isolated F atom on unsupported monolayer WS2 (1H phase) with one upper-surface S vacancy, at the saddle point for passage through the sheet by RPBE-D3(0) on r2SCAN+rVV10 geometries (remark: bonds of the sheet break open) → net spin moment 1 μB
a Si vacancy with added 3 H near the interface of Si3N4 on Si(001), 3.8 Å into the Si from interface 1 by hybrid DFT (HSE06) (remark: one site in one model) → net spin moment (charge state +1) 0.00 μB
substitutional N on the O site plus added H near the a-SiO2/a-InGaZnO4 heterointerface (interface model 2), 3.5 angstroms inside the InGaZnO4 (amorphous) from interface 2 by hybrid DFT (HSE06) (remark: one site in one model; the passivant doesn't stay bonded at the defect) → net spin moment (charge state +1) 1 μB, largest Hirshfeld spin of one atom, on N (charge state +1) 0.81 μB
one Si atom on free-standing graphene with a six-atom hole (one ring) whose 6 rim atoms are replaced by O, at the transition state for passing through by rev-vdW-DF2 on r2SCAN+rVV10 geometries (remark: bonds of the sheet break open) → net spin moment 1.93 μB